* CaF2 (No. 136): r2SCAN 1D u_rms(Ca) at 0 K 0.050 Å, 1D u_rms(F) at 0 K 0.071 Å
* Al3ClNa4O12Si3 (No. 218): r2SCAN 1D u_rms(Na) at 0 K 0.069 Å, 1D u_rms(Al) at 0 K 0.045 Å, 1D u_rms(Si) at 0 K 0.042 Å, 1D u_rms(O) at 0 K 0.060 Å, 1D u_rms(Cl) at 0 K 0.067 Å
* Fe6Ge6Mn (No. 191): r2SCAN 1D u_rms(Mn) at 0 K 0.059 Å, 1D u_rms(Fe) at 0 K 0.039 Å, 1D u_rms(Ge) at 0 K 0.040 Å
* Cs2ZnH4 (Pnma): r2SCAN 1D u_rms(Cs) at 0 K 0.051 Å, 1D u_rms(Zn) at 0 K 0.055 Å, 1D u_rms(H) at 0 K 0.167 Å
* HfPRu (No. 189): r2SCAN 1D u_rms(Hf) at 0 K 0.030 Å, 1D u_rms(Ru) at 0 K 0.036 Å, 1D u_rms(P) at 0 K 0.044 Å
* Mg14MnO16V (No. 123): r2SCAN+U 1D u_rms(Mg) at 0 K 0.047 Å, 1D u_rms(Mn) at 0 K 0.039 Å, 1D u_rms(V) at 0 K 0.036 Å, 1D u_rms(O) at 0 K 0.051 Å
* HfS4Sn (No. 10): r2SCAN+rVV10 1D u_rms(Hf) at 0 K 0.038 Å, 1D u_rms(Sn) at 0 K 0.042 Å, 1D u_rms(S) at 0 K 0.051 Å
* Y2FeRuO7 (Imma): r2SCAN+U 1D u_rms(Y) at 0 K 0.039 Å, 1D u_rms(Fe) at 0 K 0.038 Å, 1D u_rms(Ru) at 0 K 0.030 Å, 1D u_rms(O) at 0 K 0.055 Å
* GeO5Sr3 (No. 130): r2SCAN 1D u_rms(Sr) at 0 K 0.042 Å, 1D u_rms(Ge) at 0 K 0.036 Å, 1D u_rms(O) at 0 K 0.063 Å
* tungstenite (S2W) (No. 194): r2SCAN+rVV10 1D u_rms(W) at 0 K 0.027 Å, 1D u_rms(S) at 0 K 0.043 Å
* As2S5 (C2/c): r2SCAN+rVV10 1D u_rms(As) at 0 K 0.050 Å, 1D u_rms(S) at 0 K 0.065 Å
* CaEuRb2Sb2 (No. 115): r2SCAN+rVV10 1D u_rms(Rb) at 0 K 0.063 Å, 1D u_rms(Ca) at 0 K 0.056 Å, 1D u_rms(Eu) at 0 K 0.041 Å, 1D u_rms(Sb) at 0 K 0.044 Å
* B2O8Si2Sr (No. 62): r2SCAN 1D u_rms(Sr) at 0 K 0.040 Å, 1D u_rms(Si) at 0 K 0.039 Å, 1D u_rms(B) at 0 K 0.050 Å, 1D u_rms(O) at 0 K 0.055 Å
* Hf2FePtSb2 (I-42d): r2SCAN 1D u_rms(Hf) at 0 K 0.029 Å, 1D u_rms(Fe) at 0 K 0.037 Å, 1D u_rms(Pt) at 0 K 0.028 Å, 1D u_rms(Sb) at 0 K 0.032 Å
* AlNdNi (No. 189): r2SCAN 1D u_rms(Nd) at 0 K 0.036 Å, 1D u_rms(Ni) at 0 K 0.049 Å, 1D u_rms(Al) at 0 K 0.054 Å
* F4V (No. 14): r2SCAN+U+rVV10 1D u_rms(V) at 0 K 0.042 Å, 1D u_rms(F) at 0 K 0.067 Å
* C2TiV2 (No. 71): r2SCAN 1D u_rms(Ti) at 0 K 0.040 Å, 1D u_rms(V) at 0 K 0.035 Å, 1D u_rms(C) at 0 K 0.049 Å
* alpha-MnMoO4-type CrO4V: r2SCAN+U 1D u_rms(Cr) at 0 K 0.037 Å, 1D u_rms(V) at 0 K 0.036 Å, 1D u_rms(O) at 0 K 0.059 Å
* TmOI (P4/nmm): r2SCAN+rVV10 1D u_rms(Tm) at 0 K 0.031 Å, 1D u_rms(O) at 0 K 0.051 Å, 1D u_rms(I) at 0 K 0.043 Å
* O4RbRe (No. 88): r2SCAN 1D u_rms(Rb) at 0 K 0.053 Å, 1D u_rms(Re) at 0 K 0.039 Å, 1D u_rms(O) at 0 K 0.073 Å
* AlSb3Sr3 (No. 64): r2SCAN+rVV10 1D u_rms(Sr) at 0 K 0.047 Å, 1D u_rms(Al) at 0 K 0.054 Å, 1D u_rms(Sb) at 0 K 0.041 Å
* Ba2Ga2MgP4 (No. 12): r2SCAN 1D u_rms(Ba) at 0 K 0.042 Å, 1D u_rms(Mg) at 0 K 0.070 Å, 1D u_rms(Ga) at 0 K 0.045 Å, 1D u_rms(P) at 0 K 0.053 Å
* RbAu3Se2 (P-3m1): r2SCAN+rVV10 1D u_rms(Rb) at 0 K 0.061 Å, 1D u_rms(Au) at 0 K 0.045 Å, 1D u_rms(Se) at 0 K 0.047 Å
* B2BaO6Zr (No. 167): r2SCAN 1D u_rms(Ba) at 0 K 0.040 Å, 1D u_rms(Zr) at 0 K 0.035 Å, 1D u_rms(B) at 0 K 0.054 Å, 1D u_rms(O) at 0 K 0.063 Å